DFT results

baddeleyite-type HfO2, N_O-Cu_i pair, charge 0, on the O site with 4 Hf at 2.14 to 2.25 Å, atom: Hf with 6 O at 2.08 to 2.33 Å, 1 N at 2.17 Å and 1 Cu at 2.56 Å, 2.2 Å from the defect
functional: DFT-r2SCAN
net Bader charge on Hf in the ground state: 2.57 e
Hf Bader charge variation ΔQ with respect to the perfect lattice: -0.09 e

Co (P63/mmc, no. 194), brittle cleavage along a (0001) sheet of Hf solutes occupying Co lattice sites, 1 Hf per 4 primitive in-plane unit cells (planar density 4.78 × 10¹⁴ cm⁻²), electrically neutral cell, cleaved between layers initially 1.98 Å apart, Hf on the relaxed fracture surface
functional: DFT-PBEsol
net Bader charge of hafnium: 1.21 e
nearest Hf–Co separation: 2.522 Å
z(Hf) − z(topmost host atom): 0.57 Å
Hf site moment, m(Hf): 0.44 Bohr magnetons

Ag (Fm-3m, no. 225), Hf_Ag
functional: DFT-r2SCAN
net Bader charge of hafnium: 1.67 e
Hf site moment, m(Hf): 0 Bohr magnetons
nearest Hf–Ag separation: 2.91 Å

an extra Hf atom in amorphous Si3N4, charge +3, mean over cells' lowest sites
functional: DFT-r2SCAN
remark: a learned potential made the glass; the guest binds to a flaw of the glass in some cells; charge or spin leaves the guest in some cells
QB(Hf): 2.34 e
total magnetic moment: 1 Bohr magnetons

H-terminated Ge(100)-(2×1) (one H per dimer atom), Hf atom (bonded to 4 Cl and H) of intact adsorbed HfCl4, areal coverage of 0.78 per square nanometer
functional: r2SCAN on r2SCAN+rVV10 geometries
Hf Bader charge (ground state): 2.31 e

zircon-type HfSiO4, P_Si-Y_Hf pair, net charge -2 e
functional: DFT-r2SCAN
Bader effective charge of an individual Hf atom at a distance of 4.3 Å from the defect center: 2.68 e
Bader effective charge of an individual O atom at a distance of 4.4 Å from the defect center: -1.51 e
Bader effective charge of an individual O atom at a distance of 4.5 Å from the defect center: -1.51 e
Bader effective charge of an individual O atom at a distance of 4.6 Å from the defect center: -1.45 e